crystal, symmetry, case, functional, remark, result, lab value
GeO, Cmc21, at 2 GPa, LDA, -, volume 13 Å³/atom, -
ZnSiN2, P3m1, -, PBEsol, -, hole mass (harmonic mean over directions) 0.661 m_e; shear modulus (Hill average) 95.05 GPa; Young's modulus (Hill average) 242.8 GPa; elastic constant C11 323.2 GPa; elastic constant C12 129.1 GPa, -
AlMoCo6, P-6m2, -, SevenNet-l3i5 (machine-learned potential), -, bulk modulus 211 GPa, -
MgZn5S6, R3, -, PBEsol, -, mean electron effective mass 0.18 m_e, -
cubic intermetallic NiAl, "Pm-3m, #221", on the lattice of PdAl, PBEsol, -, bulk modulus 68 GPa, unstrained NiAl (Pm-3m): bulk modulus = 166 GPa
orthorhombic LiMg2O4 (lithium magnesium oxide), "Imma, #74", -, PET-OMat-S (machine-learned potential), -, volume 10 Å³/atom, -
cubic La2FeTiO6 (lanthanum iron titanium oxide), "Fm-3m, #225", -, MACE-MPA-0 (machine-learned potential), without LO-TO splitting, highest zone-center phonon frequency 664 cm-1, -
GaAlS3, Cm, -, PBEsol, doubtful, hole mass (harmonic mean over directions) 1.053 m_e, -
tetragonal Sr2HfSnO6 (strontium hafnium tin oxide), "P4/m, #83", -, PBEsol, doubtful, mean electron effective mass 0.46 m_e, -
orthorhombic Gd3Ag2P4 (gadolinium silver phosphide), "Pnnm, #58", -, PBE+U, -, lattice constant a 6.052 Å; lattice constant b 15.45 Å; lattice constant c 4.212 Å, -
W3Mo5N8, P-6m2, +0.75% uniaxial strain along [0001], PBEsol, -, "density of states within about 0.4 eV of the Fermi level 0.390 states/eV per atom; energy relative to the unstrained cell 1.188 meV/atom; uniaxial stress, positive in tension 5.211 GPa", -
Ti2IrNiSi4, Pm, -, PBEsol, -, volume 14 Å³/atom, -
Ti3Co2NiSi3, Amm2, -, PBEsol, -, volume 13 Å³/atom, -
monoclinic intermetallic AuInSn3, "Cc, #9", -, PET-OMat-S (machine-learned potential), -, lowest optical phonon at the zone centre (negative if imaginary) 29.75 cm⁻¹, -
HfSSe, -, "sheet, +2.4% biaxial strain in its plane", rSCAN, -, "energy relative to the unstrained cell 11.79 meV/atom; mean in-plane stress, positive in tension 2.123 N/m", -
orthorhombic ZnSiO3, "Pnma, #62", -, PBEsol, -, formation energy -2.1 eV/atom, ZnSiO3 (phase not stated): formation enthalpy = -294.6 kcal/mol (298 K)